compound	space group	system	method	remark	result
(101)-oriented Nb4PdTa5 surface	P4/mmm, tetragonal	d_slab = 12.8 Å	rev-vdW-DF2	-	density of states N(E) averaged over approximately E_F ± 0.2 eV 1.006 states/eV per atom
Hf3SSe2Te3	R3, rhombohedral	sheet, 1 ML	DFT-PBEsol	-	density of states N(E) averaged over approximately E_F ± 0.2 eV 0.246 states/eV per atom
(110)-oriented PtRu surface	P4/nmm, tetragonal	d_slab = 7.6 Å	DFT (r2SCAN)	-	density of states N(E) averaged over approximately E_F ± 0.2 eV 1.131 states/eV per atom
(10-10)-oriented Al3PdRh2Zr3 surface	P-62m, hexagonal	d_slab = 18.5 Å	rev-vdW-DF2	-	density of states N(E) averaged over approximately E_F ± 0.2 eV 0.665 states/eV per atom
(110)-oriented ZrSi2-type hafnium digermanide surface	-	d_slab = 14.7 Å	hybrid DFT (HSE06)	-	density of states N(E) averaged over approximately E_F ± 0.2 eV 0.204 states/eV per atom
(11-20)-oriented Ba2CuNi surface	R3m, rhombohedral	d_slab = 8.6 Å	hybrid DFT (HSE06)	-	density of states N(E) averaged over approximately E_F ± 0.2 eV 0.661 states/eV per atom
PtAgCu2	P4/mmm	(110) surface, 7.9 Å film	DFT (LDA)	doubtful	density of states N(E) averaged over approximately E_F ± 0.2 eV 0.476 states/eV per atom
Ni3Cu	P4/mmm	-	vdW-DF-cx	-	density of states N(E) averaged over approximately E_F ± 0.2 eV 1.349 states/eV per atom; average Fermi velocity 2.275 10⁵ m/s; spin polarisation near the Fermi level -72.35 %; largest local magnetic moment (spin contribution) 0.608 Bohr magnetons